Calculated properties

ordered ZnSe₀.₅S₀.₅ (#160), hole self-trapping by r2SCAN (remark: no self-trapped carrier was found) => self-trapping energy 0.00 eV
PtSi₃As₂ (#1), hole self-trapping by r2SCAN (remark: no self-trapped carrier was found) => self-trapping energy 0.00 eV